Computed values

1. Te2Se (R3m): rVV10 (remark: doubtful) hole mass (harmonic mean over directions) 0.282 m_e
2. Cd2PbCs2Se4 (C2/m): HSE06 hole mass (harmonic mean over directions) 1.107 m_e
3. CaSr2P4 (Fdd2): TASK hole mass (harmonic mean over directions) 1.450 m_e
4. Y2Sc4Al3InN10 (C2/m): LDA hole mass (harmonic mean over directions) 0.506 m_e
5. Tl2ZnSiTe4 (I-42m): r2SCAN hole mass (harmonic mean over directions) 0.574 m_e
6. RhKSe2 (P-3m1): HSE06 (remark: doubtful) hole mass (harmonic mean over directions) 1.149 m_e
7. Rb4Li4SeSTe2 (I4mm): mTASK (remark: doubtful) hole mass (harmonic mean over directions) 1.114 m_e
8. Ga3AlZn2Se4S4 (P222): MS1 (remark: doubtful) hole mass (harmonic mean over directions) 0.852 m_e
9. GaInSTe (R3m): rVV10 hole mass (harmonic mean over directions) 0.208 m_e, shear modulus (Hill average) 14.47 GPa, Young's modulus (Hill average) 37.16 GPa, elastic constant C11 65.50 GPa, elastic constant C12 20.29 GPa
10. BiAgOSe (P4/nmm): PBEsol hole mass (harmonic mean over directions) 0.361 m_e, shear modulus (Hill average) 37.15 GPa, Young's modulus (Hill average) 97.06 GPa, elastic constant C11 141.9 GPa, elastic constant C12 78.07 GPa
11. PbGe2Br6 (C2/m), sheet, 3 layers: rVV10 (remark: doubtful) hole mass (harmonic mean over directions) 1.192 m_e
12. Al3In2Sb5 (I-4m2): r2SCAN+SOC hole mass (harmonic mean over directions) 0.125 m_e
13. Cd4Mg2SSe5 (P1): PBEsol hole mass (harmonic mean over directions) 0.368 m_e, shear modulus (Hill average) 15.06 GPa, Young's modulus (Hill average) 41.21 GPa, highest zone-centre vibration of the computed cell 325.8 cm⁻¹, energy of mixing from Cd6SSe5 and Mg6SSe5 in the P31m structure 3.764 meV/atom, Poisson's ratio (Hill average) 0.368
14. InRbBr2 (C2/c): optPBE-vdW (remark: doubtful: it relaxed to a cell whose proportions differ from the given one's by over 8%) hole mass (harmonic mean over directions) 0.542 m_e
15. Pt4HfS4Se6 (Cm): optB88-vdW hole mass (harmonic mean over directions) 0.784 m_e
16. AsSeCl (C2/m): EV93 hole mass (harmonic mean over directions) 0.926 m_e